DFT results

With PET-OMat-S (machine-learned potential), we obtain for La-site Ba (Ba_La) in Al₄LaSc₅ (space group P4/mmm) (site fraction 1/4) a substitution energy of 1.0 eV.